Calculated properties

crystal, space group, case, experiment, functional, result
Hf4N3, R3m, -, -, G0W0 from r²SCAN, inelastic lifetime τ of 2 eV electrons in the G0W0 approximation 7.5 fs; electron IMFP at 2 eV (G0W0) 2.95 nm; electron IMFP at 5 eV (G0W0) 0.8 nm; hot-hole lifetime at 2 eV (G0W0) 2.6 fs; inelastic mean free path (IMFP) of 2 eV holes from G₀W₀ 0.9 nm
Cd4OSe3, P-43m, -, -, Boltzmann equation in the hybrid HSE06, ratio of maximum to minimum directional lattice thermal conductivity at 300 K from the Boltzmann transport equation with HSE06 1.00; LTC in the most thermally resistive direction at 300 K from the phonon Boltzmann equation at the HSE06 level 3.33 W/mK; mode-averaged phonon linewidth normalized by frequency at 300 K with the HSE06 hybrid functional 2.5 %; orientationally averaged κph at T = 300 K from the BTE with HSE06 force constants 3.33 W/mK
CdZnSeS, R3m, -, -, r²SCAN, heat of formation -0.83 eV per atom
Hf3N, R-3c, -, -, r²SCAN, magnetic moment 0.00 μB/atom
MgPd3Sn, C2/c, (100) surface, -, r²SCAN, surface energy γ 1.08 J m-2
Ti5AlSb2 (101), I4/mcm, -, -, r²SCAN, surface energy γ 1.68 J m-2
Cr5Si3, I4/mcm, -, -, r²SCAN, vF (rms) 1.25 10⁵ m/s; a-axis plasma energy ħω_p 1.03 eV; plasma frequency along the b axis 1.03 eV; plasma frequency for light polarized along c 1.90 eV
Mg2ZnS3, Cmc21, "temperature: 300, grain: 20, mass of: Zn, mass: 24.3", -, "Boltzmann equation in the hybrid HSE06, with Zn's mass set to 24.3", "orientationally averaged lattice thermal conductivity κ_lat with boundary scattering in 20 nm grains and a modified mass for one element (HSE06-BTE, T = 300 K) 7.18 W/mK"
ordered Ga0.8Al0.2Sb, Imm2, -, -, Boltzmann equation in r²SCAN+rVV10, "proportion of κL due to wave-like phonon tunnelling at 300 K (Boltzmann equation, r2SCAN) 0.62 %; κL anisotropy (max/min) at 300 K from the r²SCAN phonon BTE 1.24; minimum principal component of κph(300 K) from the BTE at the r²SCAN level 28.55 W/mK; average relative linewidth ⟨Γ/ω⟩ at 300 K from the r2SCAN phonon Boltzmann equation 0.48 %; r²SCAN+rVV10 κl,avg at T = 300 K 32.1 W/mK"
Sr2Bi2Te5, P-3m1, -, -, r²SCAN+rVV10, magnetic moment 0.00 μB/atom
Li3VS4, I-42m, -, -, r²SCAN, bulk modulus 32 GPa
K2PdTe2, Immm, -, -, HSE, "HSE06 lattice thermal conductivity in the a direction at 300 K from the phonon BTE 2.80 W/mK; κL along b at 300 K (BTE, HSE06) 0.76 W/mK; lattice thermal conductivity along the c axis at 300 K (BTE, HSE06) 0.78 W/mK; MFP below which phonons contribute 50% of κ_lat at 300 K (HSE06, BTE) 17.9 nm; κL,avg (300 K, isotopically pure, BTE, HSE06) 1.46 W/mK; four-phonon scattering fraction for heat-carrying phonons at 300 K (BTE, HSE06) 13.7 %"
MAX-phase Ti2GaC, -, -, -, r²SCAN, calculated density 5.41 g/cm^3; energy relative to competing phases -18 meV/atom; atomisation energy per atom 5.81 eV per atom; DOS at EF 0.31 per eV per atom
MoPd2 (110), Immm, -, -, r²SCAN+rVV10, surface energy γ 2.32 J m-2
ordered PrTe0.5S0.5, R3m, -, -, r²SCAN+rVV10, volume 28.2 Å3/atom
chalcopyrite ZnSiAs2, I-42d, -, "band gap = 1.7 eV (chalcopyrite, 300 K, direct)", HSE, theoretical energy gap 1.77 eV